Computed values

r²SCAN+DMFT on the frontier bands at 600 K, paramagnetic run on LiTiO2 (space group I41/amd), bands: r2scan, kelvin: 600 finished: paramagnet's gap by DMFT on the frontier bands = 0.0 eV, paramagnet's lasting local moment along one axis by DMFT on the frontier bands = 0.2 μB
r²SCAN+DMFT on the frontier bands at 600 K, paramagnetic run on Li1 Mo1 O3 (space group #161), bands: r2scan, kelvin: 600 finished: paramagnet's gap by DMFT on the frontier bands = 0.0 eV, paramagnet's lasting local moment along one axis by DMFT on the frontier bands = 0.2 μB